When an In atom (bonded to 5 O at 2.09 to 2.15 Å) in amorphous InGaZnO4 of low density (5.53 g/cm³) (defect-free, quenched sample 3) is calculated with r2SCAN with semicore states (remark: such values missed their lab check, which had only other elements; a learned potential made the glass), the ¹¹⁵In nuclear quadrupole coupling constant (C_Q) is 390 MHz.